LaCu$_{3}$Sb$_{2}$ in No. 164; r2SCAN+rVV10; mean atomic volume: 20.0 A^3/atom
Zn$_{2}$Ga$_{2}$O$_{5}$ in No. 2; DFT (r2SCAN); mean atomic volume: 10.5 A^3/atom
ScGa$_{3}$O$_{6}$ in No. 11; DFT (r2SCAN); mean atomic volume: 11.1 A^3/atom
LaTiSbS$_{6}$ in No. 36; r2SCAN+rVV10; mean atomic volume: 22.2 A^3/atom
Ni$_{3}$CoO$_{4}$ in No. 166; hybrid DFT (HSE06); mean atomic volume: 9.2 A^3/atom
Hf$_{2}$Nb$_{2}$Mn$_{6}$GaAl in No. 160; DFT (r2SCAN); mean atomic volume: 15.5 A^3/atom
VNiB in No. 63; DFT (r2SCAN); mean atomic volume: 9.5 A^3/atom
Ca$_{2}$PtGeP$_{4}$ in No. 10; DFT (r2SCAN); mean atomic volume: 22.6 A^3/atom
BaTi$_{2}$Se$_{5}$ in No. 8; DFT (r2SCAN); mean atomic volume: 25.2 A^3/atom
Sn$_{2}$TeS$_{2}$ in No. 166; rev-vdW-DF2; mean atomic volume: 25.7 A^3/atom
SnWSe$_{5}$ in No. 1; r2SCAN+rVV10; mean atomic volume: 28.0 A^3/atom
Ni$_{2}$Sc$_{2}$Te$_{5}$ in No. 166; r2SCAN+rVV10; mean atomic volume: 22.7 A^3/atom